First-principles data

CaMnTe2 (space group C2/m) was studied in DFT (PBE), where its formation energy from the elements equals -0.82 eV/atom.

Within PET-OMat-S (machine-learned potential), rock-salt lead monoselenide (space group No. 225) (remark: doubtful: it includes the strain energy of another functional's geometry) is found to have a formation energy from the elements of -0.57 eV/atom. Measurements on it find a formation enthalpy of -102.9 kJ/mol, or -0.5332 eV/atom (298 K).

Within revPBE, FeIrCTe (space group No. 31) (remark: doubtful: it includes the strain energy of another functional's geometry) is found to have a formation energy from the elements of 0.51 eV/atom.

In2Al2O3S3 (space group R3) was studied in RPBE (remark: doubtful: it includes the strain energy of another functional's geometry), where its formation energy from the elements equals -1.11 eV/atom.

Within DFT (PBE), Mn3Ni20P6 (space group Fm-3m) is found to have a formation energy from the elements of -0.39 eV/atom.

Within r2SCAN+D4, In7CCl12 (space group No. 148) (remark: doubtful: it includes the strain energy of another functional's geometry) is found to have a formation energy from the elements of -0.92 eV/atom.

Within MACE-MPA-0 (machine-learned potential), ordered NiSe0.25Te0.75 (space group No. 187) is found to have a formation energy from the elements of -0.20 eV/atom.

Within PBE+D3(BJ), ordered Na0.5Li0.5O2 (space group No. 10) (remark: doubtful: it includes the strain energy of another functional's geometry) is found to have a formation energy from the elements of -0.86 eV/atom.

Within DFT (PBEsol), NiCoSi (space group No. 216) is found to have a formation energy from the elements of -0.07 eV/atom.

HfZrSr2O6 (space group No. 87) was studied in DFT (PBEsol), where its formation energy from the elements equals -3.46 eV/atom.

Fe4TaHf (space group No. 186) was studied in DFT (PBE), where its formation energy from the elements equals -0.25 eV/atom.

Within DFT (PBE), Nb2CaBaO6 (space group No. 123) (remark: doubtful: it includes the strain energy of another functional's geometry) is found to have a formation energy from the elements of -2.87 eV/atom.